DFT results

We ran RPBE on r2SCAN geometries on manganese diffusion via vacancies in molybdenum monocarbide (P6̄m2) (replacing molybdenum, with a molybdenum-site vacancy as its partner) (remark: the same calculation in r2SCAN missed its lab check) and found that its E_a for diffusion at constant c_v is 2.86 eV. We ran optB86b-vdW on r2SCAN geometries on Rh migration by the vacancy mechanism in Ni2Al3 (P-3m1) (on Al's site, paired with a vacancy of Al) (remark: the same calculation in r2SCAN missed its lab check) and found that its E_a for diffusion at constant c_v is 0.94 eV. When tantalum diffusion via vacancies in platinum dialuminide (Fm3̄m) (replacing aluminum, with an aluminum-site vacancy as its partner) is calculated with optB86b-vdW on r2SCAN geometries (remark: the same calculation in r2SCAN missed its lab check), the E_a for diffusion at constant c_v is 1.21 eV. We ran RPBE on r2SCAN geometries on rhenium diffusion via vacancies in tantalum(III) nitride (P6̄2m) (replacing tantalum, with a tantalum-site vacancy as its partner) (remark: the same calculation in r2SCAN missed its lab check; may not be converged with the cell's size) and found that its E_a for diffusion at constant c_v is 3.17 eV.